Computed values

formula	space group	functional	remark	result
Sn₄AsTe₇	P3̄m1, No. 164	r2SCAN+rVV10	-	nearest neighbours (As–Te) 2.93 Å; nearest neighbours (Sn–Te) 2.94 Å
C14 Laves phase SmRe₂	-	r²SCAN	-	states at the Fermi level 0.78 per eV per atom
Sr4Sn2Bi5	P2/m	r2SCAN+rVV10	metallic, and in good metals electrons carry most of the heat	bulk over shear modulus 2.42; longitudinal sound speed 2.89 km/s; transverse sound speed 1.49 km/s; mean sound speed 1.67 km/s; Debye temperature 153 K; minimum lattice thermal conductivity 0.31 W/(m K)
PtP2S6	R3	r2SCAN + SOC	-	valence spin splitting 52 meV; conduction spin splitting 43 meV
Ce₂USe₅	Pnma, No. 62	r2SCAN+rVV10	-	electron effective mass 1.30 m_e
CsTlWBr6	P-31c	r2SCAN+U+rVV10	-	field gradient Vzz (Cs) 2.51 ×10²¹ V/m²; field gradient's asymmetry (Cs) 0.00; quadrupole coupling size (Cs) 0.208 MHz; highest NQR line (Cs) 0.045 MHz; field gradient Vzz (Tl) 7.68 ×10²¹ V/m²; field gradient's asymmetry (Tl) 0.00
MnPa2S6	Pnnm	r2SCAN+rVV10	-	nearest neighbours (Mn–S) 2.53 Å; nearest neighbours (Pa–S) 2.64 Å
Rb₃U₂NpO₉	P3̄m1, No. 164	r²SCAN	-	electron effective mass 21.00 m_e